Calculated properties

VASP (PBEsol) gives 4H-SiC, doped with 10^17 cm⁻³ Al, grown at 1400 °C with anion share 0.7 (remark: an upper limit) a log10 of the compensating charge per cm³ of 12.
VASP (PBEsol with hybrid band edges) gives Nb-doped MoSe$_{2}$ (10^18.5 cm⁻³) grown at 1100 °C with an anion share of 0.7 (remark: an upper limit) a log10 of the compensating charge per cm³ of 12.